DFT results

* α-cristobalite SiO2(101) with 4.9 Q3 silanols per nm², etch step (*O)2(*S)SiF + H(g) → (*O)(*S)SiF• + *OH (H• breaking the Si-O back bond, from the O side; S in place of one of the site's O neighbours), A = 1.63 nm² per surface cell: r²SCAN+rVV10 d(O–H) of the new bond in the product 0.97 Å
* gaseous Ti(OH)4, name: tetrahydroxotitanium: ωB97M-V//ωB97X-D3(BJ) O 2p weight in the hole orbital created by vertical ionization 97 %, RMS radius of the orbital vacated by vertical ionization 1.7 Å
* underdense amorphous InGaZnO4 of density 4.75 g/cm³, O atom (bonded to 3 In and 1 Ga; 3.56 Å from the defect) at interstitial H (charge +1; as a hydroxyl; nearest metals In at 2.8 Å, In at 2.8 Å, Ga at 2.8 Å, In at 2.9 Å and Ga at 2.9 Å): LAK on r²SCAN geometries (remark: such values missed their lab check; a learned potential made the glass) ¹⁷O NMR quadrupolar coupling parameter C_Q -0.60 MHz
* bare Si(100), with buckled dimers (p(2×2)), Hf atom (in C9H17HfN2; bonded to 2 N and 5 C, and to 2 Si of the surface) of the adsorbed product of the step HfCp(NMe2)3 → Hf(C5H5)(NMe2)2* + NMe2*, coverage 0.85 per nm²: PBEsol ΔSCF on r²SCAN+rVV10 geometries (remark: not checked against measurements; the product may have lower forms; less sure, as electrons probably drifted into a level that the hole pulls down; less sure for a transition metal in a compound) Hf 4f7/2 XPS chemical shift relative to hafnium bonded to 3 N and 5 C in gaseous cyclopentadienyl tris(dimethylamino)hafnium 0.54 eV
* *W(OH) → *WO + *H over W(110): harmonic transition-state theory on r²SCAN+rVV10//rev-vdW-DF2 (remark: the same calculation in rev-vdW-DF2 missed its lab check on barriers) log10 k_fwd (s⁻¹) at 200 °C 2.3, log10 k_fwd (s⁻¹) at 300 °C 4.0, log10 k_fwd (s⁻¹) at 400 °C 5.2, log₁₀(k_−1/s⁻¹), reverse step, per site with θ = 1 for each reacting adsorbate, T = 300 °C -0.8
* isolated system of one neutral silicon atom and one neutral silver atom, lowest state found, E(AB) − E(A) − E(B): scalar-relativistic MP2 (remark: not checked against measurements) two-body interaction energy at 0.5 Å separation 1227.1 eV, two-body interaction energy at 0.6 Å separation 703.3 eV, two-body interaction energy at 0.7 Å separation 430.5 eV, two-body interaction energy at 0.9 Å separation 166.6 eV, two-body interaction energy at 1 Å separation 101.4 eV, two-body interaction energy at 1.1 Å separation 62.31 eV
* the reaction MoCl4* + Si* → MoCl3* + SiCl* on Mo(110) precovered with 10.7 Si per nm², 1.12 nm² cell: harmonic transition-state theory on r²SCAN+rVV10//rev-vdW-DF2 (remark: the same calculation in rev-vdW-DF2 missed its lab check on clean surfaces' barriers; an adsorbed state may be short-lived; the saddle has no imaginary mode on a rigid slab; the surface itself rearranges; a lower minimum lies just before the saddle; may be too fast, as any rise to the separated fragments isn't counted) common logarithm of the rate constant of the forward reaction in s⁻¹ per site, at 200 °C and unit coverages 8.7, common logarithm of the rate constant of the forward reaction in s⁻¹ per site, at 300 °C and unit coverages 9.2, common logarithm of the rate constant of the forward reaction in s⁻¹ per site, at 400 °C and unit coverages 9.5
* monoclinic gallium sesquioxide, vanadium-on-Ga substitution, charge +2, on the Ga site with 4 O at 1.84 to 1.87 Å, atom: O with 1 V at 1.73 Å and 1 Ga at 2.11 Å, 1.7 Å from the defect: HSE06 ΔSCF on r²SCAN geometries (remark: such values missed their lab check) O 1s XPS chemical shift vs. the equivalent site in the defect-free crystal 1.12 eV, O 1s BE shift referenced to the mean over O sites in the pristine host 1.22 eV
* second reaction intermediate for Si–N bond cleavage by HF in the silicon nitride cluster model Si(NHSiH3)(NH2)2-NHSiH3 in aqueous solution, 3 further explicit waters, etchant at 1 mol/L, associative path; at this point: adduct: B3LYP-D4/C-PCM Si-N bond distance (bond to the leaving group) 1.880 Å, new Si–F bond length 1.729 Å, angle of the new bond relative to the bond to the leaving group 88 degrees
* α-Al2O3 (R-3c), Mg on Al's site next to a vacancy of O, charge +1: r2SCAN q_Bader(O) for one atom 2.1 Å from the defect center -1.66 e, q_Bader(O) for one atom 2.2 Å from the defect center -1.66 e, mean QTAIM charge q(O) of 2 atoms 2.3 Å from the centre of the defect -1.65 e, q_Bader(Al) for one atom 2.4 Å from the defect center 2.48 e, q_Bader(O) for one atom 2.7 Å from the defect center -1.68 e, q_Bader(Al) for one atom 2.8 Å from the defect center 2.47 e
* polar orthorhombic (Pca21) Hf0.5Zr0.5O2 with V on 12.5% of the cation sites and N on 6.25% of the anion sites, stress-free, one quasi-random Hf14Zr14V4O60N4 cell, uniform polarization reversal with oxygen crossing the cation planes, through Pbcm: HSE06 on r²SCAN+rVV10 geometries (remark: not checked against measurements) polarization switching barrier 230.7 meV per formula unit
* As on the Si site at the (113) twin boundary in C54 TiSi2, 1 solute atom per 0.72 nm², axes chosen with a < b < c: PBEsol (remark: not checked against measurements) E_seg at the most stable segregation site, relative to a substitutional site in bulk TiSi2 (negative if bound) -0.15 eV
* N vacancy filled by CH in a freestanding h-BN monolayer: r²SCAN+rVV10 equilibrium charge state at midgap 0.00 e
* an adlayer of SiH on Rh(111), 1.01 nm² cell: rev-vdW-DF2 work function at an adsorbate density of 7.9 nm⁻² 4.28 eV, average QTAIM (Bader) charge per adsorbate at 7.9 nm⁻² 0.84 e, work function at an adsorbate density of 9.9 nm⁻² 4.11 eV, average QTAIM (Bader) charge per adsorbate at 9.9 nm⁻² 0.81 e, work function at an adsorbate density of 12.9 nm⁻² 4.29 eV, average QTAIM (Bader) charge per adsorbate at 12.9 nm⁻² 0.62 e
* interfacial Cl in the Rh(111)/Ta-TaN(0001) coincidence interface (Ta-terminated TaN, WC structure type), one solute per 1.00 nm² of interface, lattice-matched at 16:13 surface cells with a 13.9° twist, mismatch strain of 1.5% and 1.5% taken up by TaN: PBEsol (remark: the same calculation in r2SCAN missed its lab check; an idealized interface, with no sites tried inside the TaN; the conductor would break within itself first) effect of solute on work of separation, per solute atom, Rice-Wang (positive = cohesion-enhancing, negative = embrittling), Rh-side fracture surface carrying the solute -4.34 eV
* wurtzite Zn0.67Mg0.33O doped with Ce (2.08% of cation sites), charge-compensated by cation vacancies (2.08% of cation sites), fully relaxed, single Zn30Mg16CeO48 SQS: HSE06 (remark: not checked against measurements) cell parameter a 3.254 Å, lattice parameter c 5.208 Å
* bare Pt(111) surface, one impact of a neutral 6.8 eV Xe atom, impact at 45° to the surface normal on a slab at 0 K, incoming line at perpendicular distances of 1.84 and 1.91 Å from two uppermost Pt atoms, depth positive below the highest host atom and negative above: r²SCAN molecular dynamics (remark: one trajectory, not a mean) depth coordinate of the projectile at time 113 fs -1.96 Å, depth coordinate of the projectile at time 134.2 fs -1.84 Å, depth coordinate of the projectile at time 189.1 fs -2.17 Å, depth coordinate of the projectile at time 242.4 fs -2.90 Å, depth coordinate of the projectile at time 295.2 fs -3.67 Å, depth coordinate of the projectile at time 348.2 fs -4.44 Å
* polar orthorhombic (Pca21) ZrO2 with Ge on 6.25% of the cation sites and uncompensated vacancies on 1.56% of the O sites, stress-free, one quasi-random Zr30Ge2O63 cell, single domain, axis 1 the long one and 3 along the polarization as counted from fluorite: r2SCAN (remark: not checked against measurements) elastic stiffness coefficient c11 (Voigt notation) 309 GPa, elastic stiffness coefficient c22 (Voigt notation) 358 GPa, elastic stiffness coefficient c33 (Voigt notation) 352 GPa, elastic stiffness coefficient c23 (Voigt notation) 119 GPa, elastic stiffness coefficient c13 (Voigt notation) 89 GPa, elastic stiffness coefficient c12 (Voigt notation) 118 GPa
* hydrogenated amorphous carbon (a-C:H) with 36% H (modelled as C96H54), one Ar atom, at one cell's bottleneck, in a ring of 27 C atoms, centred 1.47 Å from the nearest atom of the undisturbed glass, closest contact Ar to H 2.23 Å, at the transition state: r²SCAN+rVV10 (remark: the glass is a bond-switching model) harmonic wavenumber ν̃ of the highest-frequency guest mode in a rigid glass matrix 270 cm^-1, 2nd highest guest harmonic frequency in the frozen-host approximation 180 cm^-1
* AlEt3 adsorbed on Si0.5Ge0.5(100)-(2×1), with one H on each dimer atom, coverage 0.82 per nm², reacted: split into AlC4H10 (on Ge) and C2H5 (on Si), 1 Al-C bond opened: r²SCAN+rVV10 (remark: not checked against measurements; one random arrangement of the alloy; counts from the monomer, though the vapour can be largely dimers; other products may be lower) reactive adsorption energy from the gas (negative if exothermic) -0.98 eV
* GaN:Ge (P6_3mc, N_Ge = 9.2×10²⁰ cm⁻³, substitutional on 2.08% of the N sublattice), periodic dopants in charge state q = 0, undoped lattice parameters from r2SCAN, w/o SOC: TASK on r²SCAN geometries (remark: not checked against measurements) magnetic moment per impurity atom 1 μB, Ge local moment 0.26 μB, magnetic moment on the neighbours of Ge 0.15 μB
* the aqueous cleavage of the Ga-O bond of Ga(OH)2(H2O)-OZn(OH)(H2O)2 (a cluster model of an oxide of In, Ga, Zn or Sn, such as IGZO or ITO) by HF2⁻, 3 further explicit waters, etchant at 1 mol/L, a path on which the metal first binds the new group: PBE0-D3(BJ)/SMD//B3LYP-D4 (remark: this method missed its lab check; the change with temperature is unreliable; the metal has fewer neighbors than in many solids, so may react far more easily than its film; the metal may hold too few waters; ωB97M-V's barriers on metals are below measured ones; forms with a further bridge, which can be much lower, were left out) common logarithm of the transition-state theory (TST) rate per bond per second in 1 molar etchant at 80 °C 9.2
* thermal ALD of CoSi2 on Si-terminated CoSi2(111) from Co(EtCp)2, then SiH4, doses: 10 Pa for 2 s then 100 Pa for 10 s, with 5 s purges: a mean-field microkinetic model on rev-vdW-DF2 (worse than guessing on published processes) (remark: this model missed its lab check; growth from the precursor alone may be false; the model has no sink for the precursor's carbon, so any that stays limits growth; no growth of CoSi2, with solid SiC favoured; that may be false, as this functional puts deposition too far uphill; not yet steady) net Co growth per cycle at 300 °C 0.014 atoms/nm², net Si growth per cycle at 300 °C 0.028 atoms/nm²
* a-InGaZnO (In:Ga:Zn = 3:1:2), In atom (bonded to 6 O; to 5 O without the defect; 3.42 Å from the defect) at an O vacancy holding one H (charge +1; as H on metal; the missing O was bonded to 4 In; nearest metals In at 2.0 Å, In at 2.3 Å, In at 2.4 Å, In at 2.4 Å and In at 3.4 Å): r2SCAN (remark: such values missed their lab check, which had only other elements; a learned potential made the glass; the structure isn't a minimum in HSE06; includes a lasting rearrangement of the glass; the sign means little, as η is near 1) ¹¹⁵In quadrupolar coupling constant C_Q -217 MHz, quadrupolar asymmetry 0.95
* the reaction Ru(Me-amd)2(CO)2* + H* → Ru(Me-amd)(CO)2* + HMe-amd* on Ru(0001) precovered with 10.1 H per nm², 1.59 nm² cell, HMe-amd: N,N'-dimethylacetamidine, Me-amd: N,N'-dimethylacetamidinate: optB88-vdW//rev-vdW-DF2 (remark: the same calculation in rev-vdW-DF2 missed its lab check on clean surfaces' barriers; the search may have missed a lower arrangement of the layer; the clean surface's value is doubtful; the barrier may be too low, as DFT didn't follow the whole path; DFT didn't follow the whole path; the clean surface's cell may differ in width) transition-state destabilisation relative to the clean surface, both energies referenced to the gas (positive = less stable) 0.72 eV
* Ge-doped polar orthorhombic ZrO2 (Pca2₁) with Ge on 6.25% of cation sites, (111) film with ε_xx = ε_yy = +2% in the film plane, one Zr30Ge2O64 SQS supercell, homogeneous reversal via space group Pbcm, O atoms traversing the cation planes: PBEsol (remark: not checked against measurements; the polar phase is strongly distorted) polarization switching barrier 181.7 meV per formula unit, end-point energy difference of the switching path (final minus initial) at fixed dopant arrangement 9.8 meV per formula unit, ferroelectric polarization P_s along c, half of the total reversal 2P_s 81.7 μC/cm2
* gaseous TaEtCl2, name: dichloro(ethyl)tantalum: ωB97M-V without VV10//ωB97X-D3(BJ) (remark: not checked against measurements; a ground state's spin is unsure) mean static electronic polarisability 14.9 Å³
* ring-C6 adsorbed on Al/Sc-terminated Al3Sc(111), ring-C6: a ring of bare carbon atoms: r²SCAN+rVV10//rev-vdW-DF2 (remark: the same calculation in rev-vdW-DF2 missed its lab check) reaction energy of formation from gaseous CH4 and gaseous H2 10.58 eV
* Si dangling-bond defect of the Si_2O≡Si type near the interface of HfO2 on Si(001), 0.4 Å into the Si from interface 1, the upper (001) face of Si against HfO2, total charge 0, reaction: Si• + H2O → Si-OH + H: RPBE (remark: one path at one site in one model; the released atom ends up bonded, not free; not checked against measurements) E_a (forward) 1.10 eV, backward barrier 1.47 eV, energy difference between final and initial states, E_f − E_i -0.37 eV
* β-Si3N4(0001) terminated with 6.0 OH nm⁻² and 6.0 NH nm⁻², ordered monolayer of the silanetriol C2H8O3Si (O-H* + R-Si(OH)3 → O-Si(OH)2R* + H2O, R = ethyl), molecular coverage 4 nm⁻², 2 per periodic cell: rev-vdW-DF2 (remark: this kind of calculation missed its lab check; such changes were mostly too negative; the silanes aren't cross-linked) work function shift relative to the uncoated surface, from the vacuum potential step in the absence of band bending -1.66 eV
* the gas-phase dissociation SiFClBr → SiClBr + F: CCSD(T)//ωB97X-D3(BJ) (remark: not checked against measurements) bond dissociation energy at 0 K 4.63 eV
* the reaction chain-C6* → CCCCC* + C* on Si-terminated MnP-type RhSi(011) (axes b < a < c), chain-C6: a chain of bare carbon atoms: harmonic transition-state theory on r²SCAN+rVV10//rev-vdW-DF2 (remark: the same calculation in rev-vdW-DF2 missed its lab check on barriers) log10 k_fwd (s⁻¹) at 200 °C -11.0, log10 k_fwd (s⁻¹) at 300 °C -6.8, log10 k_fwd (s⁻¹) at 400 °C -3.8, log₁₀(k_−1/s⁻¹), reverse step, per site with θ = 1 for each reacting adsorbate, T = 300 °C 1.7